Within r²SCAN+rVV10 with HSE06 band edges, a Br-on-O antisite defect in PrOBr (praseodymium oxybromide) in P4/nmm (at the allowed chemical potentials that minimize its formation energy) (remark: further charges may be stable) is found to have a ΔH_f (E_F = E_VBM + E_g/2) of 1.30 eV.

An Al-on-Mg substitution in MgCd2ZnTe4 in I-4 (at the allowed chemical potentials that minimize its formation energy) was studied in r²SCAN+rVV10 with HSE06 band edges, where its ΔH_f (E_F = E_VBM + E_g/2) equals -0.04 eV.